Calculated properties

DFT-r2SCAN predicts that Zr5Ge4 (P41212) has a ρ of 7.13 g/cm^3, an E_hull (compound itself excluded from the hull) of -36 meV/atom, a cohesive energy (E_coh) of 5.81 eV atom⁻¹ and a N(EF) of 0.57 per eV per atom. r2SCAN+rVV10 predicts that In4Sb3P (Pmm2) has a ρ of 5.52 g/cm^3, an E_hull (compound itself excluded from the hull) of 25 meV/atom and a cohesive energy (E_coh) of 3.03 eV atom⁻¹. DFT-r2SCAN gives La3Ni4P4O2 (#139) a ρ of 6.31 g/cm^3, an E_hull (compound itself excluded from the hull) of 11 meV/atom, a cohesive energy (E_coh) of 5.53 eV atom⁻¹ and a N(EF) of 0.39 per eV per atom. r2SCAN+rVV10 gives CaLu2O4 (#62) a ρ of 8.31 g/cm^3, an E_hull (compound itself excluded from the hull) of 23 meV/atom and a cohesive energy (E_coh) of 6.97 eV atom⁻¹. Experiment gives CaLu2O4 (Pnma) a density of 8.09 g/cm³ (CaFe2O4 type, single crystal, X-ray diffraction). DFT-r2SCAN predicts that Sc7Ge2Te2 (#44) has a ρ of 4.81 g/cm^3, an E_hull (compound itself excluded from the hull) of 41 meV/atom, a cohesive energy (E_coh) of 4.59 eV atom⁻¹ and a N(EF) of 0.57 per eV per atom. DFT-r2SCAN gives ThTaN3 (#62) a ρ of 11.54 g/cm^3, an E_hull (compound itself excluded from the hull) of -174 meV/atom and a cohesive energy (E_coh) of 7.36 eV atom⁻¹. optB86b-vdW predicts that Hg2Tl2Te (#166) has a ρ of 9.97 g/cm^3, an E_hull (compound itself excluded from the hull) of 12 meV/atom and a N(EF) of 0.03 per eV per atom. DFT-r2SCAN predicts that Ni4Si (#87) has a ρ of 8.37 g/cm^3, an E_hull (compound itself excluded from the hull) of 57 meV/atom, a cohesive energy (E_coh) of 4.95 eV atom⁻¹ and a N(EF) of 0.88 per eV per atom. DFT-r2SCAN gives La2IrSi3 (#191) a ρ of 7.06 g/cm^3, an E_hull (compound itself excluded from the hull) of -48 meV/atom, a cohesive energy (E_coh) of 5.82 eV atom⁻¹ and a N(EF) of 0.33 per eV per atom. DFT-r2SCAN gives InGa2AlO6 (#8) a ρ of 5.67 g/cm^3, an E_hull (compound itself excluded from the hull) of 49 meV/atom and a cohesive energy (E_coh) of 5.13 eV atom⁻¹. DFT-r2SCAN gives TaNb4W4 (I4/mmm) a ρ of 14.03 g/cm^3, an E_hull (compound itself excluded from the hull) of 9 meV/atom, a cohesive energy (E_coh) of 7.34 eV atom⁻¹ and a N(EF) of 0.71 per eV per atom. DFT-r2SCAN predicts that CuMg2GaS4 (#121) has a ρ of 3.13 g/cm^3, an E_hull (compound itself excluded from the hull) of 38 meV/atom and a cohesive energy (E_coh) of 3.90 eV atom⁻¹.